DFT results

Task: estimate the HSE06 + Boltzmann transport with a constant relaxation time result for CaZnSi (P6₃/mmc) (at the r2SCAN equilibrium geometry) (remark: the same calculation in r2SCAN missed its lab check on Hall coefficients for a constant mean free path; its Fermi surface is small, so slight doping could change this greatly; the mean Hall coefficient's sign depends on the scattering that is assumed).
Answer: normal Hall coefficient at 295 K (low field along a, negative for n-type conduction) 79.2 ×10⁻¹⁰ m³/C, R_H (ordinary, B → 0, B ∥ c, T = 295 K, negative if electron-like) 449 ×10⁻¹⁰ m³/C and orientation-averaged normal Hall coefficient at 295 K (low field, negative for n-type conduction) 203 ×10⁻¹⁰ m³/C

Task: estimate the r2SCAN + Boltzmann transport with a constant relaxation time result for K₂SrIn₇ (Cmcm) (r2SCAN-optimized geometry with lattice parameters a < b < c) (remark: this method missed its lab check on Hall coefficients for a constant mean free path).
Answer: normal Hall coefficient at 295 K (low field along a, negative for n-type conduction) -4.84 ×10⁻¹⁰ m³/C, ordinary R_H (B ∥ b, B → 0, 295 K) 13.7 ×10⁻¹⁰ m³/C, R_H (ordinary, B → 0, B ∥ c, T = 295 K, negative if electron-like) 15.0 ×10⁻¹⁰ m³/C and orientation-averaged normal Hall coefficient at 295 K (low field, negative for n-type conduction) 7.98 ×10⁻¹⁰ m³/C

Task: estimate the PBEsol on r2SCAN geometries result for the mean line of the regular Si atoms 3 to 5.5 Å from the metal in the amorphous SiO2 in a stack of W(110)/amorphous SiO₂/W(110) with an excess of 1.8 O atoms nm⁻² (remark: one small model of the interface; the stack has a lower, rebuilt form; the frozen core made Si's shifts 12% too large in test molecules).
Answer: site-to-site standard deviation of the initial-state Si 2p binding energy shift 0.13 eV

Task: estimate the r2SCAN+rVV10 result for an F atom (in a molecule with no bond to the surface; bonded to H; donating an H bond to O) of intact adsorbed HF on clean a-InGaZnO₄ slab (0.86 nm⁻² coverage) (remark: one small patch, and a learned potential made the glass; at best metastable, as a reacted form is lower).
Answer: F–H bond length 1.07 angstrom, donated H-bond length (H···O) 1.31 angstrom and height along the surface normal, measured from the adsorbate-free slab's topmost heavy atom -1.8 angstrom

Task: estimate the transition-state theory on rev-vdW-DF2//r2SCAN+rVV10 result for the reaction Si2H6(g) → SiH3* + SiH3* (dissociative adsorption; SiH3 goes to the P atom and SiH3 to the In atom) at the two atoms of one dimer (bare In and bare P) on InP (001) (clean, 2x4 mixed-dimer reconstruction) (surface supercell of 2.77 nm²) (remark: r2SCAN+rVV10 missed its lab check on barriers).
Answer: log10 of the gas-surface reaction rate in s⁻¹ per free site at a reactant gas pressure of 1 Torr and 400 °C -3.5, log10 of the gas-surface reaction rate in s⁻¹ per free site at a reactant gas pressure of 1 Torr and 550 °C -2.5, log10 of the gas-surface reaction rate in s⁻¹ per free site at a reactant gas pressure of 1 Torr and 700 °C -1.7, log k (base 10, s⁻¹) referenced to the adsorbed state, T = 400 °C 5.3 and log k (base 10, s⁻¹) referenced to the adsorbed state, T = 550 °C 6.5

Q: What does rev-vdW-DF2 give for Cl scission step SiCl₂OC(CH₃)(CHC(CH₃)(O))* → SiClOC(CH₃)(CHC(CH₃)(O))* + Cl* on the Ni/Si termination of NiSi(111) (remark: this method missed its lab check; the surface itself rearranges)?
A: The energy barrier for the surface reaction from the adsorbed initial state is 0.66 eV.

Q: What does optB88-vdW//r2SCAN+rVV10 give for the reaction O-[C5H13O2Si]* + HfCp(NMe2)3 → O-Hf(C5H5)(NMe2)2* + [C5H13O2Si]NMe2 (HfCp(NMe2)3 = (cyclopentadienyl)tris(dimethylamido)hafnium) at a full inhibitor layer of trimethoxy(propyl)silane (bound by Si(nPr)(OMe)3 + H* → SiC5H13O2* + CH4O; 2.8 per nm²) on amorphous SiO2 with 4.1 OH per nm² (1.45 nm² cell) (remark: not checked against measurements; from a constrained structure, not a true saddle; one patch of a glass that a learned potential made; the slab has a lower form)?
A: The TS energy relative to separated reactants is 3.47 eV and the reaction barrier from the adsorbed state is 4.42 eV.

Q: What does ωB97M-V/SMD//B3LYP-D4 give for the third transition state in the aqueous cleavage of the Si-Si bond of SiH2(OH)-Si(SiH3)3 (a cluster model of silicon) by HF (3 further explicit waters, etchant at 1 mol/L, associative path; at this point: H transfer)?
A: The partial charge on the central Si from IAO population analysis is 1.45 e and the IAO charge q(Si) of the leaving atom is -0.44 e.

Q: What does LAK on r2SCAN geometries give for an O atom (of a hydroxyl; neighbours In at 2.21 Å (which has 6 O), In at 2.25 Å (5 O); H at 0.977 Å; 0.98 Å from the defect) at interstitial H (charge +1; as a hydroxyl; nearest metals Ga at 2.4 Å, In at 2.6 Å, In at 2.7 Å, In at 2.9 Å and In at 3.0 Å) in a-In–Ga–Zn–O with cation ratio In:Ga:Zn = 1:2:1 (remark: such values missed their lab check; a learned potential made the glass; the sign means little, as η is near 1)?
A: The ¹⁷O quadrupolar coupling constant C_Q is 6.02 MHz and the EFG tensor asymmetry is 0.96.

Q: What does ωB97M-V//ωB97X-D3(BJ) give for the abstraction BCl₃(g) + CH₃(g) → BCl₂(g) + CH₃Cl(g)?
A: The ΔH_rxn at 298 K is 150.0 kJ mol⁻¹, the molar Gibbs energy change on reaction at 100 °C and a pressure of 1 bar is 142.9 kJ mol⁻¹, the molar Gibbs energy change on reaction at 200 °C and a pressure of 1 bar is 141.5 kJ mol⁻¹, the molar Gibbs energy change on reaction at 300 °C and a pressure of 1 bar is 140.3 kJ mol⁻¹ and the molar Gibbs energy change on reaction at 400 °C and a pressure of 1 bar is 139.3 kJ mol⁻¹.

Task: estimate the optB88-vdW//rev-vdW-DF2 result for Al(CH3CH(CH2)CH3)2(EtCp) adsorbed on Al/Ni-terminated NiAl(110) (remark: the same calculation in rev-vdW-DF2 missed its lab check on binding energies; some starts fell apart, so it may be short-lived).
Answer: Gibbs free energy change on adsorption (harmonic) at 200 °C and 10 Pa 0.06 eV, Gibbs free energy change on adsorption (harmonic) at 300 °C and 10 Pa 0.37 eV and Gibbs free energy change on adsorption (harmonic) at 400 °C and 10 Pa 0.68 eV

Q: What does r2SCAN molecular dynamics give for one impact of a neutral 14.3 eV Xe atom on bare Pt(111) (incident at 45° from the normal, on a line that passes 1.30 Å from Pt at the top and 0.93 Å from Pt at the top, slab at 0 K, depths below the host's highest atom, negative above it) (remark: one trajectory, not a mean)?
A: The total kinetic energy of the slab atoms after 89.9 fs is 1.20 eV, the total kinetic energy of the slab atoms after 131.4 fs is 3.02 eV, the total kinetic energy of the slab atoms after 171.6 fs is 2.96 eV, the total kinetic energy of the slab atoms after 229.9 fs is 1.92 eV, the total kinetic energy of the slab atoms after 268.9 fs is 2.01 eV and the total kinetic energy of the slab atoms after 309.7 fs is 2.36 eV.

Q: What does DFT-r2SCAN give for Pt on Si's site in zinc-blende SiGe (F-43m) (an ordered alloy, in its lowest form at each charge) (remark: the same atoms are lower as another defect; the spin is unsure; not checked against measurements)?
A: The Ω_rel at q = 0 is 1.0 Å3, the lowest (most negative or least positive) strain derivative of the formation energy among defect orientations, (001) biaxial tension, q = 0 is -79 meV/%, the upper bound over defect orientations of the formation energy change per unit tensile biaxial strain in the (001) plane, defect charge 0 is 137 meV/%, the strain derivative of the defect formation energy for uniaxial stress along [110] (tensile strain positive), charge state 0, minimum over defect orientations is -38 meV/% and the strain derivative of the defect formation energy for uniaxial stress along [110] (tensile strain positive), charge state 0, maximum over defect orientations is 66 meV/%.

Task: estimate the rev-vdW-DF2 result for adsorbed Br atom on O-precovered Mo(110), O precoverage 10.7 × 10¹⁴ cm⁻² (A = 1.12 nm²) (remark: this method missed its lab check on clean surfaces; the layer has a lower arrangement that the search missed).
Answer: binding energy to the surface (negative if bound) -3.62 eV and change in adsorbate binding energy from the clean surface (positive = weakened, negative = strengthened) 0.44 eV

Task: estimate the r2SCAN+rVV10 result for the reaction AsCl3(g) → AsCl2* + Cl* (dissociative adsorption) at the two atoms of one dimer (bare Si and bare Si) on otherwise Cl-saturated Si(001)(2×1) (surface supercell of 2.36 nm²).
Answer: ZPE correction to the reaction energy, separated reactants → product 0.05 eV

Q: What does HSE06 on r2SCAN geometries give for an O atom (bonded to 1 In and 2 Ga at 1.88 to 2.18 Å) in a-In–Ga–Zn–O with cation ratio In:Ga:Zn = 2:2:1 (defect-free quenched configuration #2) (remark: such values missed their lab check; a learned potential made the glass)?
A: The ¹⁷O quadrupolar coupling constant C_Q is -4.45 MHz.

Q: What does DFT (LDA) give for carbon-doped HfO₂ in the polar Pca2_1 phase, C on 6.25% of cation sites (zero external stress, random alloy modelled by one Hf₃₀C₂O₆₄ SQS) (remark: not checked against measurements)?
A: The lattice parameter a is 5.174 angstrom, the b-axis length is 4.988 angstrom and the c-axis lattice constant is 4.999 angstrom.

Task: estimate the ωB97M-V//ωB97X-D3(BJ) result for gaseous Mo(CO)4(N2) (name: tetracarbonyl(dinitrogen)molybdenum).
Answer: Mo 4d character of the vertically ionized orbital 69 %, O 2p character of the vertically ionized orbital 16 %, C 2p character of the vertically ionized orbital 9 % and RMS radius of the orbital vacated by vertical ionization 1.8 angstrom

Task: estimate the DFT-r2SCAN result for a Zn atom (bonded to 4 O; 2.28 Å from the defect) at an O vacancy holding two H (charge +2; as one H on metal and a hydroxyl; the missing O was bonded to 4 Zn; nearest metals Zn at 2.0 Å, Zn at 2.3 Å, Zn at 2.3 Å, Zn at 2.3 Å and Zn at 3.5 Å) in a-In–Ga–Zn–O with cation ratio In:Ga:Zn = 1:1:4 (remark: such values missed their lab check; a learned potential made the glass).
Answer: zinc-67 quadrupolar coupling C_Q 37.7 MHz and EFG tensor asymmetry 0.14

Q: What does ωB97M-V//ωB97X-D3(BJ) give for gaseous Al(OMe) (name: methoxoaluminium) (remark: not checked against measurements)?
A: The vertical ionization energy is 8.96 eV and the first adiabatic ionization energy is 8.84 eV.

Task: estimate the r2SCAN+rVV10//rev-vdW-DF2 result for the (101̄2) facet of VSi₂ (P6₂22) (outer planes as cut: VSi/Si/Si2/Si at depths of 0.0/0.4/0.8/1.3 Å) (remark: not checked against measurements).
Answer: surface energy σ (at mid-range chemical potentials) 2.87 J m-2

Q: What does LAK + Boltzmann transport with a constant relaxation time give for Zr6CoAs2 (P-62m) (r2SCAN structure) (remark: the same calculation in r2SCAN missed its lab check on Hall coefficients for a constant mean free path; so anisotropic that a polycrystal's value can lie far from the mean)?
A: The normal Hall coefficient at 295 K (low field along a, negative for n-type conduction) is -1.60 ×10⁻¹⁰ m³/C, the R_H (ordinary, B → 0, B ∥ c, T = 295 K, negative if electron-like) is 6.73 ×10⁻¹⁰ m³/C and the orientation-averaged normal Hall coefficient at 295 K (low field, negative for n-type conduction) is 1.18 ×10⁻¹⁰ m³/C.

Task: estimate the rev-vdW-DF2 on r2SCAN+rVV10 geometries result for the reaction Si-CH3 + NH3 → Si-NH2 + CH4 of one molecule with one Si-CH3 bond in porous organosilicate glass (SiCOH) with a CH3:Si ratio of 2:3 (Si₂₇C₁₈O₄₅H₅₄ model) (for the bond with the lowest-energy transition state found) (remark: barely checked against measurements; the glass is a bond-switching model; probably about 0.2 eV too low, to judge by coupled cluster on molecules).
Answer: E_TS − E(lowest state of the molecule beside the bond) 2.25 eV

Task: estimate the transition-state theory with Eckart tunneling on ωB97M-V//ωB97X-D3(BJ) result for the abstraction CoCl₂(g) + CH₃(g) → CoCl(g) + CH₃Cl(g) (remark: not checked against measurements; part of the path wasn't followed, so the barrier may be higher).
Answer: log10 P_rxn (per collision, T = 100 °C, high-pressure limit) -5.7, log10 P_rxn (per collision, T = 200 °C, high-pressure limit) -5.1, log10 P_rxn (per collision, T = 300 °C, high-pressure limit) -4.9 and log10 P_rxn (per collision, T = 400 °C, high-pressure limit) -4.7